Calculated properties

formula; case; theory; remark; result
a-GeSe; reaction Ge-Se + H2 → Ge-H + H-Se of one molecule with one Ge-Se bond, once reacted, at one 2.4-Å bond, selected as giving a low product energy, whose attacked Ge carries 4 Se and whose leaving Se carries 2 Ge set at 94° to the bond; r2SCAN+rVV10; a learned potential made the glass; "attacked-Ge Bader charge 1.07 e; net Bader charge on the departing Se -0.25 e; net atomic charge of the molecule's attacking H from Bader analysis -0.26 e; Bader effective charge of the H atom that undergoes transfer 0.01 e"
a-GeS₂; reaction Ge-S + NH3 → Ge-NH2 + H-S of one molecule with one Ge-S bond, state: pre-reaction complex, site: one bond selected for low TS energy, length: 2.15 Å, attacked Ge neighbours: 3 S, leaving S neighbours: 2 Ge, bond angle at leaving S: 105°; r2SCAN+rVV10; a learned potential made the glass; "attacked-Ge Bader charge 1.54 e; net Bader charge on the departing S -0.70 e; atoms-in-molecules (AIM) net charge of the molecule's nitrogen -1.30 e; Bader effective charge of the H atom that undergoes transfer 0.47 e"
a-GeSe₂; reaction Ge-Se + NH3 → Ge-NH2 + H-Se of one molecule with one Ge-Se bond, product structure from scission of a representative 2.35 Å bond in a 107° Ge–Se–Ge bridge, target Ge originally bound to 4 Se, departing Se to 2 Ge; r2SCAN+rVV10; a learned potential made the glass; "attacked-Ge Bader charge 1.27 e; net Bader charge on the departing Se -0.35 e; atoms-in-molecules (AIM) net charge of the molecule's nitrogen -1.33 e; Bader effective charge of the H atom that undergoes transfer 0.06 e"
amorphous GeO2; reaction Ge-O + HBr → Ge-Br + H-O of one molecule with one Ge-O bond, at one 1.75 Å bond picked for a low transition state, with the attacked Ge bonded to 4 O, and the leaving O to 2 Ge at an angle of 127° to the bond, in the product; r2SCAN+rVV10; a learned potential made the glass; "attacked-Ge Bader charge 2.25 e; net Bader charge on the departing O -1.26 e; atoms-in-molecules (AIM) net charge of the molecule's bromine -0.37 e; Bader effective charge of the H atom that undergoes transfer 0.66 e"